Calculated properties

CaB2H8 (space group P42/m)
functional: RS-DDH
calculated widest gap near the Fermi level: 7.951 eV
calculated gap between filled and empty levels: 7.951 eV

Ga3AlPSb3 (space group Amm2)
functional: r2SCAN
calculated widest gap near the Fermi level: 0.402 eV
calculated gap between filled and empty levels: 0.402 eV

rutile (TiO2), zinc substitutional on titanium, 1/8 substitution
functional: HSE06
calculated widest gap near the Fermi level: 3.380 eV
calculated gap between filled and empty levels: 0.000 eV
expt.: undoped TiO2 (rutile, P42/mnm): band gap 3.0 eV

CoIn2O4 (space group Fd-3m), neutral In vacancy, 28-atom cell
functional: HSE06
calculated widest gap near the Fermi level: 1.289 eV
calculated gap between filled and empty levels: 0.293 eV
net spin moment of the cell: 15 μB
largest spin moment on one atom: 3.003 μB